Calculated properties

* Mg4VN4 in P-43m, -2.4% biaxial strain in the (110) plane: DFT-PBEsol N(E) within ~0.2 eV of E$_{F}$ 0.328 states/eV per atom, spin polarization near the Fermi level 97.97 %, highest spin magnetic moment among all atomic sites 0.945 μB, strain energy per atom 11.76 meV/atom, mean in-plane stress (negative in compression) -6.506 GPa
* titanium iridium platinum silicide TiIr$_{2}$PtSi$_{4}$ in Pm, monoclinic, -3% uniaxial strain along [010]: optB88-vdW N(E) within ~0.2 eV of E$_{F}$ 0.473 states/eV per atom